TaMo3N4 in P-6m2, neutral Mo vacancy (site 2 of 2), 32-atom cell, from the pure elements | SevenNet-l3i5 (machine-learned potential) | formation energy: 0.4 eV
Zn3BeS3Se(11-20) in No. 160, t_film = 9.4 Å | PBE+D3(BJ) (remark: doubtful: it includes the strain energy of another functional's geometry) | surface energy: 0.5 J/m²
PdSeS in Pca21, (010) surface, 17.1 Å film | PET-OMAD-S (machine-learned potential) | surface energy: 0.8 J/m²
ordered Cd0.6Zn0.4S0.6Te0.4 in No. 1 | GGA-PBEsol | volume: 26 Å³ per atom
ordered W0.5Mo0.5Si2 in No. 59, neutral B interstitial defect, periodic cell with 24 atoms | LDA | density of states within about 0.4 eV of the Fermi level: 0.237 states/eV per atom
AlGaCdTe4 in No. 5 | SevenNet-0 (machine-learned potential) | volume: 34 Å³ per atom
BiSbTe3 in C2/m | PBEsol+D3 | theoretical band gap: 0.0 eV
TaMoC2 in P-6m2, neutral H interstitial, 36-atom cell | GGA-PBE | largest shift of a host atom: 0.057 Å